Simulation summary

polar orthorhombic (Pca21) Hf0.5Zr0.5O2 with Ho on 12.5% of the cation sites and compensating vacancies on 3.12% of the O sites (stress-free, one quasi-random Hf14Zr14Ho4O62 cell) was studied in r2SCAN+rVV10, where its ECN of Ho equals 6.8, its average length of bonds to Ho equals 2.288 angstrom, its ECN of Hf equals 6.5, its average length of bonds to Hf equals 2.121 angstrom, its ECN of Zr equals 6.6 and its average length of bonds to Zr equals 2.143 angstrom.